Calculated properties

crystal; case; method; shortest bond from adsorbate N to surface Ru [Å]
HfCp(NMe2)3 adsorbed on bare Ru(0001); adsorbed as the whole molecule, 0.99 per square nanometre; vdW-DF2; 2.35
1,2,4-triazole adsorbed on bare RuO2(110); adsorbed as the whole molecule, 0.85 per square nanometre; rev-vdW-DF2; 2.12